We ran r²SCAN on a Ga atom (bonded to 5 O; 3.26 Å from the defect) at interstitial H (charge -1; as H on metal; nearest metals Zn at 1.7 Å, Zn at 1.7 Å, Zn at 3.2 Å, Ga at 3.3 Å and Ga at 3.3 Å) in non-crystalline Ga-Zn oxide of metal composition Ga:Zn = 1:1 (remark: not checked against measurements; a learned potential made the glass; usually not the lowest form at this charge; without the cell's charged background, about 0.2 eV higher per unit of positive charge; with the core hole its sign may differ) and found that its initial-state contribution to the Ga 1s binding energy shift from the average over Ga atoms in the defect-free film is 0.16 eV and its initial-state contribution to the Ga 1s binding energy shift, referenced to the same atom with no defect present is 0.15 eV.
We ran r²SCAN on a Ga atom (bonded to 5 O; to 4 O without the defect; 2.80 Å from the defect) at interstitial H (charge -1; as a hydroxyl; nearest metals Ga at 2.3 Å, Ga at 2.5 Å, Ga at 2.7 Å, Ga at 2.8 Å and Ga at 3.0 Å) in amorphous Ga2O3 (remark: not checked against measurements; a learned potential made the glass; metals trap two of the electrons; includes a lasting rearrangement of the glass; without the cell's charged background, about 0.2 eV higher per unit of positive charge; with the core hole its sign may differ) and found that its initial-state contribution to the Ga 1s binding energy shift from the average over Ga atoms in the defect-free film is -0.01 eV and its initial-state contribution to the Ga 1s binding energy shift, referenced to the same atom with no defect present is 0.13 eV.
When a Ga atom (bonded to 4 O; 3.43 Å from the defect) at interstitial H (charge -1; as a hydroxyl; nearest metals Ga at 2.4 Å, Ga at 2.5 Å, Ga at 2.5 Å, Ga at 2.7 Å and Ga at 2.8 Å) in non-crystalline In-Ga oxide of metal composition In:Ga = 1:5 is calculated with r²SCAN (remark: not checked against measurements; a learned potential made the glass; metals trap two of the electrons, and in HSE06 such forms are almost never as stable as charge +1; without the cell's charged background, about 0.2 eV higher per unit of positive charge; with the core hole its sign may differ), the initial-state contribution to the Ga 1s binding energy shift from the average over Ga atoms in the defect-free film is 0.15 eV and the initial-state contribution to the Ga 1s binding energy shift, referenced to the same atom with no defect present is -0.15 eV.
When a Ga atom (bonded to 4 O; 3.16 Å from the defect) at interstitial H (charge +1; as a hydroxyl; nearest metals Ga at 2.4 Å, In at 2.6 Å, Ga at 3.1 Å, Ga at 3.2 Å and In at 3.2 Å) in non-crystalline In-Ga oxide of metal composition In:Ga = 1:2 is calculated with r²SCAN (remark: not checked against measurements; a learned potential made the glass; includes a lasting rearrangement of the glass; without the cell's charged background, about 0.2 eV higher per unit of positive charge; with the core hole its sign may differ), the initial-state contribution to the Ga 1s binding energy shift from the average over Ga atoms in the defect-free film is -0.06 eV and the initial-state contribution to the Ga 1s binding energy shift, referenced to the same atom with no defect present is 0.10 eV.